the Lu-Y-Os-Cu compound LuYOsCu in F-43m was studied in PBE (remark: without LO-TO splitting), where its highest optical phonon frequency at Γ equals 184 cm^-1.